DFT results

HSE06 on r2SCAN+rVV10 geometries predicts that antipolar o-ZrO2 (Pbca) with 6.25% La cation substitution compensated by 1.56% vacancies on the O sublattice (epitaxial constraint: polar phase (001), biaxial strain -3%, orientation of lowest energy for this phase, 1 SQS, Zr30La2O63) (remark: not checked against measurements) has a calculated band gap (counting any defect levels) of 5.04 eV.

PBEsol on HSE06 geometries gives the point defect Ti_Hf in hafnon (hafnium silicate) (charge +1, spin 1/2, about C1 symmetry, nucleus: Si with 4 O at 1.61 to 1.67 Å, 1.67 Å from the atom with the most spin) a net spin on the atom (in its Voronoi cell) of -0.005 electrons.